[two-component LDA, unrelaxed] Cu3Ru4O12 (space group Im-3), vacancy: Cu: positron lifetime with Cu missing = 185 ps